formula; space group; case; functional; remark; result
NiAgAsBr; R3m; in the AgNiAsCl lattice; PBE; -; "nearest-neighbor distance averaged over all atoms 2.469 Å; mean Br-site bond distance (CN = 4) 2.552 Å"
Si; -; two-dimensional crystal; PBEsol; -; "nearest-neighbor distance averaged over all atoms 2.242 Å; thickness d from the bottommost to the topmost atom 0.000 Å; lattice parameter a 3.883 Å; mean Si-site bond distance (CN = 3) 2.242 Å"
Ta2N; P-3m1; -3.6% axial strain along [0001] at fixed cross-section; PBEsol; -; "nearest-neighbor distance averaged over all atoms 2.134 Å; minimum distance from Ta to its nearest neighbors 2.134 Å; longest Ta bond length in the first coordination shell 2.134 Å"
Lu2O3; P-3m1; in the La2O3 lattice; PBEsol; -; "nearest-neighbor distance averaged over all atoms 2.368 Å; mean Lu-site bond distance (CN = 7) 2.506 Å"
B2 RuZr; Pm-3m; on the lattice of CuZr; PBEsol; -; "nearest-neighbor distance averaged over all atoms 2.791 Å; mean Ru-site bond distance (CN = 8) 2.791 Å"
SnCoCuAg; F-43m; in the AgCuAuSn lattice; PBEsol; -; "nearest-neighbor distance averaged over all atoms 2.807 Å; mean Co-site bond distance (CN = 8) 2.807 Å"
AgLaOSe; P3m1; in the LaAgOTe lattice; PBE; -; "nearest-neighbor distance averaged over all atoms 2.523 Å; mean Se-site bond distance (CN = 3) 2.562 Å"
SnAl2CdO6; P-3m1; in the ZnAl2SnO6 lattice; PBE+D3(BJ); -; "nearest-neighbor distance averaged over all atoms 1.905 Å; mean Cd-site bond distance (CN = 6) 2.261 Å"
AlGa3P3Sb; P3m1; (10-10)-plane biaxial strain: +3%, cell clamped out of plane; PBEsol; -; "nearest-neighbor distance averaged over all atoms 2.445 Å; minimum distance from Sb to its nearest neighbors 2.598 Å; longest Sb bond length in the first coordination shell 2.716 Å"
Zr2LaNaO6; Pmma; (010)-plane biaxial strain: +3.6%, cell clamped out of plane; r²SCAN; -; "nearest-neighbor distance averaged over all atoms 2.187 Å; minimum distance from O to its nearest neighbors 2.044 Å; longest O bond length in the first coordination shell 2.450 Å"
C15 YIr2; Fd-3m; -1.5% biaxial strain in the (001) plane, other dimensions held; PBEsol; -; "nearest-neighbor distance averaged over all atoms 2.761 Å; minimum distance from Y to its nearest neighbors 3.064 Å; longest Y bond length in the first coordination shell 3.212 Å"
Bi2Te3-type In2Te3; R-3m; (0001)-plane biaxial strain: +2.4%, cell clamped out of plane; PBE+D3(BJ); -; "nearest-neighbor distance averaged over all atoms 2.987 Å; minimum distance from Te to its nearest neighbors 2.939 Å; longest Te bond length in the first coordination shell 3.181 Å"
10H-ZnS; P63mc; -3% uniaxial strain along [1-100], other dimensions held; PBEsol; -; "nearest-neighbor distance averaged over all atoms 2.291 Å; minimum distance from S to its nearest neighbors 2.290 Å; longest S bond length in the first coordination shell 2.304 Å"
CrNaSe2; R-3m; under +1.5% shear between [0001] and [1-100]; PBEsol; -; "nearest-neighbor distance averaged over all atoms 2.624 Å; minimum distance from Na to its nearest neighbors 2.921 Å; longest Na bond length in the first coordination shell 2.970 Å"
PbVGe2; P-4m2; on the lattice of PbSiGe2; PBEsol; -; "nearest-neighbor distance averaged over all atoms 2.483 Å; mean V-site bond distance (CN = 4) 2.391 Å"
Hf2SiGe; Pmmm; on the lattice of Ti2SiGe; PBE; -; "nearest-neighbor distance averaged over all atoms 2.637 Å; mean Hf-site bond distance (CN = 12) 2.812 Å"
Ga3PAsSb; P3m1; in the In3PAsSb lattice; PBEsol; -; "nearest-neighbor distance averaged over all atoms 2.596 Å; mean Ga-site bond distance (CN = 4) 2.669 Å"
Al2GaIn2N5; R3m; (0001)-plane biaxial strain: +2.4%, cell clamped out of plane; PBEsol; -; "nearest-neighbor distance averaged over all atoms 1.967 Å; minimum distance from Al to its nearest neighbors 1.878 Å; longest Al bond length in the first coordination shell 2.014 Å"
Al3B3N5As; P3m1; in the Al3B3N5P lattice; rev-vdW-DF2; doubtful: the cells may differ in a second way, such as a distortion that only some of them made, so their differences needn't come from the stated change; "nearest-neighbor distance averaged over all atoms 1.765 Å; mean As-site bond distance (CN = 3) 2.152 Å"
NiTi; Pm-3m; in the TiPt lattice; PBE; -; "nearest-neighbor distance averaged over all atoms 2.752 Å; mean Ni-site bond distance (CN = 8) 2.752 Å"
SrPbZrHfO6; I-4; on the lattice of SrPbZrTiO6; PBE; -; "nearest-neighbor distance averaged over all atoms 2.156 Å; mean Hf-site bond distance (CN = 6) 2.057 Å"
Sn2Ag3Pd3; Pmm2; under +4.5% shear between [010] and [100]; PBE; -; "nearest-neighbor distance averaged over all atoms 2.830 Å; minimum distance from Ag to its nearest neighbors 2.837 Å; longest Ag bond length in the first coordination shell 3.051 Å"
Li3Zn; Fm-3m; on the lattice of Li3Au; PBEsol; doubtful; "nearest-neighbor distance averaged over all atoms 2.689 Å; mean Zn-site bond distance (CN = 8) 2.689 Å"
SnGe2Se2Te; P3m1; +1.5% axial strain along [11-20] at fixed cross-section; PBE; -; "nearest-neighbor distance averaged over all atoms 2.803 Å; minimum distance from Te to its nearest neighbors 2.847 Å; longest Te bond length in the first coordination shell 2.854 Å"